[PBE+D3(BJ)] monoclinic lithium gold iodide (LiAuI₄) [P2₁/c]: hole mass (harmonic mean over directions) = 0.990 m_e
[PBE+D3(BJ)] InGaSSe [P3m1], sheet, 2 layers: mean distance to the nearest neighbour = 2.509 Å, height between the outermost atoms = 13.15 Å, mean spacing of the layers = 8.005 Å
[SCAN] CuPt-ordered InGaSb2 [R3m], (11-20) surface, 9.1 Å film: computed band gap = 0.70 eV; vs observed: bulk Ga0.5In0.5Sb (alloy, F-43m): band gap = 0.34 eV
[PBE+D3(BJ)] hexagonal Mo1 S2 Se2 V1 [P6̄m2], neutral vanadium vacancy (Vac_{V}), 24-atom supercell: mean outward shift of the defect site's first shell of neighbours = 0.089 Å, largest shift of a host atom = 0.106 Å
[GGA-PBEsol] orthorhombic Al4 As3 P1 [Pmm2], (001) biaxial strain, ε∥ = -2.4%: lattice constant a = 3.889 Å, lattice constant b = 7.780 Å, lattice constant c = 5.747 Å
[HSE06@PBE] In2GaAlO6 [P-6m2], neutral O vacancy (next to 1 Al), 30-atom cell: computed widest gap near the Fermi level = 1.801 eV, computed gap between filled and empty levels = 1.226 eV
[GGA-PBE] orthorhombic niobium titanium oxide (NbTiO₄) [Cmmm], (010) surface plane, 13.6 Å thick film: density of states within about 0.2 eV of the Fermi level = 0.583 states/eV per atom
[GGA-PBE] cubic C1 Si7 [P4̄3m], boron dopant on a carbon site (BC), substituted fraction x = 1/4: substitution energy = -0.74 eV
[PBEsol+U] rhombohedral lanthanum iron aluminum oxide (La₂FeAlO₆) [R3̄], silicon dopant on an aluminum site (SiAl), substituted fraction x = 1/4: net spin moment of the cell = 19 μB, largest spin moment on one atom = 4.157 μB
[GGA-PBE] monoclinic vanadium tungsten silicide (VWSi₄) [C2/m], (110) surface plane, 8.9 Å thick film: surface energy = 2.20 J/m²
[r²SCAN] monoclinic Bi1 Ge2 Sb1 Te5 (010) surface [Cm], 12.1 Å thick film: mean distance to the nearest neighbour = 2.789 Å, distance between the film's outermost nuclei = 9.743 Å, shortest distance between two atoms = 2.717 Å
[PET-OMAD-S+D3(BJ) (machine-learned potential)] MoSeTe [R3m], sheet, 2 layers: cleavage energy = 1.03 J/m²